Simulation summary

crystal, space group, functional, bulk modulus B_0 [GPa]
PtCu₇, "Fm3̄m, cubic", r2SCAN, 178